First-principles data

- H-free amorphous silicon oxycarbide (9% C) with one extra Ga atom, mean over cells' lowest sites: r2SCAN meta-GGA (remark: not checked against measurements; the glass is a bond-switching model) (+/0) defect level above the top of the valence band 3.18 eV
- 4H-SiC, point defect Rh$_\text{i}$, net spin 1 μB at charge +2 and 2 μB at charge +1: DD-r2SCAN + one-dimensional multiphonon theory with HSE06 coupling (remark: the spin is unsure; the carrier changes its orbital on the way; from an extrapolated curve; such values missed their lab check badly, and real capture can be far faster) direct multiphonon hole capture cross-section at 300 K, charge state +1 4.9e-20 cm²
- substitutional P on the S site in freestanding 1T-PtS$_{2}$ monolayer: HSE06 hybrid DFT (remark: a hybrid suits the metal reservoir poorly; a lower bound, as the guest's own compounds aren't counted; not checked against measurements) formation energy of the defect in its neutral state, Pt-rich, with P from black P 0.41 eV, formation energy of the defect in its neutral state, S-rich, with P from black P 1.12 eV
- bcc Mo(110) / C11b MoSi2(110) junction, listed from the bottom up, matched at 10:4 surface cells, strained by up to 0.7%, each crystal's close-packed rows turned from the last one's by 4°: r2SCAN meta-GGA (remark: an idealized interface) interlayer separation at the Mo/MoSi$_{2}$ interface, Mo underneath 2.31 Å, smallest Mo–Si spacing between the lower Mo and the upper MoSi$_{2}$ 2.59 Å, shortest Mo-Mo distance (between the lower Mo and the upper MoSi2) 2.72 Å
- reaction Ni(acac)2(g) + 3/2 [Al(N(CH3)2)3]2(g) → NiAl(s) + 2 Al(N(CH3)2)2(acac)(g) + 5 CH3NCH2(g) + 5/2 H2(g), acac: acetylacetonate: optB88-vdW//rev-vdW-DF2 (remark: this method missed its lab check, putting depositions too far uphill) ΔE$_{el}$ for the reaction 4.96 eV, reaction free energy ΔG(T = 200 °C, p$_{i}$ = 1 bar for each gas) -1.49 eV, reaction free energy ΔG(T = 300 °C, p$_{i}$ = 1 bar for each gas) -2.63 eV, reaction free energy ΔG(T = 400 °C, p$_{i}$ = 1 bar for each gas) -3.77 eV
- Hf(NMe2)4 adsorbed on a free monolayer of WSe2, coverage 0.66 per nm², intact: HSE06-D3//r2SCAN+rVV10 (remark: not checked against measurements) E$_{ads}$ (negative for stable adsorption) -1.15 eV
- e + MoOBr → Br + MoO+ + 2e (dissociative ionization, gas phase): ωB97M-V//ωB97X-D3(BJ) (remark: not checked against measurements; a ground state's spin is unsure) thermochemical threshold at 0 K 11.57 eV
- GaAs (F$\bar{4}$3m), in tension along [210], other stresses relaxed: r2SCAN meta-GGA [001] lateral strain at a longitudinal tensile strain of 1% -0.4 %, [001] lateral strain at a longitudinal tensile strain of 2.5% -0.9 %, [001] lateral strain at a longitudinal tensile strain of 5% -1.8 %, [001] lateral strain at a longitudinal tensile strain of 7.5% -2.8 %, [001] lateral strain at a longitudinal tensile strain of 10% -3.8 %, [001] lateral strain at a longitudinal tensile strain of 12.5% -4.8 %
- Mo/a-Al$_{2}$O$_{3}$/Mo junction with (110)-oriented electrodes, O atom (bonded to 3 Al at 1.76 to 1.82 Å; 4.9 Å into the amorphous Al2O3 from the electrode's outer plane) in a stack: LAK ΔSCF on r2SCAN geometries (remark: atoms' shifts narrowly missed their lab check; one small model of the interface; the stack has a lower, rebuilt form; the shift's zero is unsure by a few tenths of an eV) O 1s binding energy shift relative to the average in amorphous Al$_{2}$O$_{3}$ at 3 to 5.5 Å from the metal 0.66 eV
- amorphous Ga-Zn mixed oxide with a molar Ga-to-Zn ratio of 1:1, O atom (neighbours Zn at 1.89 Å (which has 3 O), Zn at 1.95 Å (4 O), Zn at 1.96 Å (4 O), Zn at 2.06 Å (4 O); 2.47 Å from the defect) at interstitial H (charge 0; as H on metal; nearest metals Zn at 1.8 Å, Zn at 1.9 Å, Zn at 2.2 Å, Zn at 2.6 Å and Zn at 2.8 Å): HSE06 on r2SCAN geometries (remark: a learned potential made the glass; the structure isn't a minimum in HSE06; this form is never the stable one in HSE06) A$_{iso}$(¹⁷O) -20.5 MHz, ¹⁷O HFC tensor principal value of least magnitude 2.9 MHz, intermediate-magnitude ¹⁷O A-tensor principal component 3.3 MHz, ¹⁷O hyperfine coupling A$_{zz}$ (largest-magnitude principal value) -67.6 MHz
- wurtzite Al0.67Sc0.33N with Mg on 4.17% of the cation sites and Ti on 4.17% of the cation sites, stress-free, one quasi-random Al28Sc16Ti2Mg2N48 cell: r2SCAN+rVV10 ε$_{11}$^S (static, ⊥ c) 9.74, ε$_{33}$^S (static) 13.83
- SiHF surface species on an WSi$_{2}$(112) slab (tetragonal, Si-terminated): optB88-vdW//rev-vdW-DF2 (remark: the same calculation in rev-vdW-DF2 missed its lab check; the surface itself rearranges) E$_{f}$ [HF(g)/SiH$_{4}$(g)/H$_{2}$(g) reference] -1.74 eV
- C (Fd-3m), interstitial Co, with the pure elements as reservoirs: HSE06 hybrid DFT (remark: a lower state may be missing; a hybrid suits this metal reservoir poorly; not checked against measurements) formation energy (E$_{F}$ = E$_{g}$/2) 14.83 eV, most stable charge state with the Fermi level at midgap 0.00 e, E$_{form}$ at the VBM (q = +1) 12.92 eV, E$_{form}$ at the VBM (q = 0) 14.83 eV, E$_{form}$ at the VBM (q = -1) 17.77 eV
- fluorine-on-oxygen substitutional defect in amorphous indium-gallium-zinc oxide (In:Ga:Zn molar ratio of 1:1:4), charge +1, as a fluoride ion, with F bonded to Ga at 1.90 Å, Zn at 2.13 Å, In at 2.44 Å: r2SCAN meta-GGA (remark: a learned potential made the glass) highest harmonic vibrational frequency of the defect atoms (host fixed) 413 1/cm, AIM charge q(F) of that atom -0.80 e
- Si–N bond-breaking reaction between HF$_{2}$⁻ and a cluster mimicking silicon nitride (Si(NH$_{2}$)$_{2}$F-NHSiH$_{3}$) under aqueous conditions, 2 further explicit waters, etchant at 1 mol/L, a second alternative to the lowest path found, associative path: ωB97M-V/SMD//B3LYP-D4 (remark: this method missed its lab check; ωB97M-V's Si-N barriers are far below those from measured etch rates) free energy of activation ΔG$_{act}$ (25 °C, max. rise from reactants or any prior minimum) 67.6 kJ mol⁻¹
- AlCl3 adsorbed on bare GaN(10-10), coverage 1.01 per nm², intact: r2SCAN+rVV10 (remark: not checked against measurements; at best metastable, as a reacted form is lower in r2SCAN+rVV10) E$_{ads}$ (vs. ½ Al$_{2}$Cl$_{6}$) -2.74 eV
- amorphous Ga-Zn oxide (Ga:Zn = 5:1), metal with a share of the trapped electrons at interstitial H (charge -1; with two electrons trapped on metals): HSE06 ΔSCF on r2SCAN geometries (remark: not checked against measurements; a learned potential made the glass; some sites may ionize in a larger cell; some sites include a lasting rearrangement of the glass; most sites are probably less stable than at charge +1) Ga 2p ΔBE spread (1σ over the 12 selected sites that are Ga) 0.34 eV
- t-phase (P42/nmc) Hf$_{0.5}$Zr$_{0.5}$O$_{2}$ with Nb dopants on 12.5% and compensating vacancies on 3.12% of the cation sublattice, stress-free, one quasi-random Zr14Hf13Nb4O64 cell: r2SCAN+rVV10 (remark: not checked against measurements; the tetragonal cell is distorted, and is tetragonal only on average) B$_{VRH}$ 190 GPa, Hill-averaged shear modulus 52 GPa
- Si, V$_\text{Si}$-Se$_\text{Si}$ complex, net spin 2 μB at charge 0 and 1 μB at charge -1: HSE06 hybrid DFT (remark: the spin is unsure; from an extrapolated curve; such barriers missed their lab check, and real ones can be far lower) classical activation energy for hole capture at charge -1, from the CC diagram 1.67 eV
- reactant complex of the gas-phase oxidative addition Rh(C2H4)(acac) + HCl → RhH(C2H4)(acac)Cl, singlet; acac: acetylacetonate: PBE0-D3(BJ)//ωB97X-D3(BJ) (remark: not checked against measurements) enthalpy at 298 K with respect to the infinitely separated reactants -71.8 kJ mol⁻¹
- gas-phase negative ion formation via e⁻ + Mo(O)H → MoH⁻ + O: ωB97M-V//ωB97X-D3(BJ) (remark: not checked against measurements; a ground state's spin is unsure) thermochemical threshold at 0 K 5.27 eV
- the reaction CH3NH* → CH3* + NH* on Si-terminated NiSi2(111): rev-vdW-DF2 C–N distance in the transition state, breaking bond 2.18 Å, ν$_{imag}$ of the transition state (magnitude, slab frozen) 493 1/cm, Q$_{ads}$^TS (Bader, net) -0.94 e, zero-point energy contribution to the forward activation barrier -0.11 eV
- periodic (111) heterostructure of alternating SrTiO$_{3}$ and LaScO$_{3}$ perovskite layers, 3 and 1 cation planes in turn, stress-free, space group P1, pseudocubic axes a ≤ b ≤ c: DFT-LDA (remark: the same calculation in r2SCAN+rVV10 missed its lab check; the cell is polar, so this may be a frozen ferroelectric's response; omits the quantum motion that keeps real SrTiO3 non-polar) ω$_{soft}$ (E ∥ a) 152 1/cm, soft-mode frequency ω$_{s}$ in the b direction 142 1/cm, soft phonon frequency for polarization along c 142 1/cm, relative contribution of the soft mode to the lattice dielectric constant along a 0.30, soft-mode fraction of the ionic dielectric constant along b 0.11, proportion of the ionic dielectric response along c arising from the soft phonon 0.10
- the intermediate in the aqueous cleavage of the Al-N bond of [Al(OH)3-NH2]⁻ (a cluster model of AlN in an alkali) by HF, 3 further explicit waters, etchant at 1 mol/L, a path on which the metal first binds the new group; at this point: with the bond whole and a new group other than water on the metal: ωB97M-V/SMD//B3LYP-D4 Al-N WBO (bond to leaving group) 0.31, IAO partial charge of the central Al 1.47 e, IAO partial charge of the leaving nitrogen atom -0.80 e, Al–F Wiberg index for the newly created bond 0.46
- hcp Ru(10-10) with one adsorbed Ta atom per cell, cut with its top layer 0.78 Å above the next, 92 Å² surface cell: r2SCAN + Boltzmann transport (remark: this method missed its lab check) 1 - p (0 for a specular surface) 0.722, resistivity increase due to surface scattering times film thickness, per surface, for thick films, averaged over the direction of current flow 4.88 μΩ cm nm, thickness-normalized surface resistivity contribution, Δρ·t per surface, thick film, [1$\bar{2}$10] current direction 6.23 μΩ cm nm, thickness-normalized surface resistivity contribution, Δρ·t per surface, thick film, [0001] current direction 3.53 μΩ cm nm, σ$_{d}$ (diffuse scattering, per defect) 24.7 Å², increase in ρt over the clean surface, normalized to 1 defect per nm² 1.67 μΩ cm nm
- MoSi2-type Ti$_{2}$Zn, r2SCAN structure: r2SCAN + Boltzmann transport with a constant relaxation time (remark: this method missed its lab check on Hall coefficients for a constant mean free path) ordinary Hall effect (OHE) coefficient in a weak a-axis magnetic field at 295 K (negative for electrons) -0.915 ×10⁻¹⁰ m³/C, low-field ordinary Hall coefficient R$_{H}$ at 295 K for B ∥ c -0.875 ×10⁻¹⁰ m³/C, ordinary ⟨R$_{H}$⟩ (295 K, B → 0, orientation average) -0.902 ×10⁻¹⁰ m³/C
- amorphous Ta2O5, reaction Ta-O + NH3 → Ta-NH2 + H-O of one molecule with one Ta-O bond, at one 2.07 Å bond picked as typical, with the attacked Ta bonded to 6 O, and the leaving O to 3 Ta at angles of 106° and 106° to the bond, with the molecule beside it, before it reacts: r2SCAN+rVV10 (remark: a learned potential made the glass; other bonds change too) q$_{Bader}$(attacked Ta) 2.94 e, Bader charge on the leaving O atom -1.22 e, Bader charge q of the N from the incoming molecule -1.35 e, partial charge (Bader) on the transferred H 0.52 e
- substitutional Cl on the O site in amorphous In-Zn-O (In:Zn = 1:1), at an O site originally bonded to In at 2.08 Å, In at 2.09 Å, In at 2.26 Å, In at 2.33 Å: r2SCAN meta-GGA (remark: a learned potential made the glass; not checked against measurements; one site in one model; includes a lasting rearrangement of the glass) V_O filling energy per ½Cl$_{2}$ (charge +2 vacant, +1 occupied, ε$_{F}$ at the CBM, negative if energy is released) -0.88 eV
- antipolar orthorhombic (Pbca) HfO2 with Y on 12.5% of the cation sites, Si on 6.25% of the cation sites and compensating vacancies on 3.12% of the O sites, stress-free, one quasi-random Hf26Y4Si2O62 cell: r2SCAN+rVV10 (remark: not checked against measurements; the polar phase is strongly distorted) total energy relative to the ferroelectric orthorhombic phase (Pca21) -2.8 meV per formula unit
- δ-AuSn, r2SCAN structure: PBEsol + Boltzmann transport with a constant relaxation time (remark: the same calculation in r2SCAN missed its lab check on Hall coefficients for a constant mean free path) ordinary Hall effect (OHE) coefficient in a weak a-axis magnetic field at 295 K (negative for electrons) -1.27 ×10⁻¹⁰ m³/C, low-field ordinary Hall coefficient R$_{H}$ at 295 K for B ∥ c -1.69 ×10⁻¹⁰ m³/C, ordinary ⟨R$_{H}$⟩ (295 K, B → 0, orientation average) -1.41 ×10⁻¹⁰ m³/C
- amorphous SiO$_{2}$ with 4.1 OH groups/nm², Hf atom (bonded to 4 N, and to O of the surface) of intact adsorbed Hf(NEtMe)4, coverage 0.69 per nm²: PBEsol ΔSCF on r2SCAN+rVV10 geometries (remark: its lab check passed, but had no case like this; one small patch, and a learned potential made the glass; the surface is metastable, as it has a lower form; its calibration, in a metal, may not carry over; at best metastable, as a reacted form is lower; less sure for a transition metal in a compound) Hf 4f7/2 core-level binding energy (CLBE, from the surface's pre-adsorption vacuum level, aligned to one measured peak) 20.47 eV
- baddeleyite-type HfO$_{2}$, point defect Ba$_\text{Hf}$, net spin 0 μB at charge 0 and 1 μB at charge -1: DD-r2SCAN (remark: one charge is never the lowest (negative U); from an extrapolated curve; such barriers missed their lab check, and real ones can be far lower) classical electron capture barrier at charge 0 from the configuration coordinate diagram 0.02 eV, electron capture barrier from Marcus theory (initial charge state 0) 0.11 eV